We ran HSE on zinc interstitial close to the amorphous Al₂O₃/amorphous InGaZn₄O₇ interface (1.9 Å into the amorphous InGaZn4O7 from interface 1, bonded to 4 O at charge +2) (remark: one site in one model; shallow levels aren't counted; includes a wider rearrangement of the stack; the defect moves or rebonds away from this site) and found that its stable charge across the gap of amorphous InGaZn4O7 is 2 e.
We ran HISS on carbon interstitial close to the amorphous HfO₂/amorphous InGaZn₄O₇ interface (4.3 Å into the amorphous HfO2 from interface 1, bonded to 3 O at charge +4, bonded to 1 Hf + 2 O at charge +2) (remark: one site in one model; shallow levels aren't counted; includes a wider rearrangement of the stack) and found that its stable charge across the gap of amorphous InGaZn4O7 is 4 e.